Simulation summary

Compound, Space group, Method, Remark, Result
InGa5N6, No. 26, DFT-HSE06, -, calculated least direct gap 2.61 eV
Mg3As2I12, P2/m, DFT-HSE06, -, calculated least direct gap 2.75 eV; calculated band gap with spin-orbit coupling 2.58 eV; density 4.27 g/cm³; energy above competing phases 33 meV/atom
CuHgCdInS4, No. 82, DFT-HSE06, -, calculated least direct gap 1.10 eV
CaAs2O6, No. 162, DFT-HSE06, -, calculated least direct gap 6.01 eV; calculated band gap with spin-orbit coupling 5.71 eV
BiGeAsO6, P312, DFT-HSE06, -, calculated least direct gap 4.26 eV; calculated band gap with spin-orbit coupling 3.27 eV
(OF2)(CF4), No. 44, HSE06+D3, -, calculated least direct gap 6.58 eV; density 1.58 g/cm³; energy above competing phases 36 meV/atom
Ti3O4F4, C222, r2SCAN+U, -, calculated least direct gap 2.52 eV
sodium erbium fluoride, No. 143, DFT-HSE06, 4f levels left out, calculated least direct gap 9.74 eV
Ba2ZrTiO6, No. 225, DFT-r2SCAN, -, calculated least direct gap 2.81 eV
Mg4Sb2Te, No. 166, DFT-HSE06, -, calculated least direct gap 1.58 eV
K2Cu2SeS, No. 187, DFT-HSE06, -, calculated least direct gap 1.37 eV; calculated band gap with spin-orbit coupling 1.33 eV
Sr5CaAs4, No. 43, r2SCAN+rVV10, -, calculated least direct gap 0.24 eV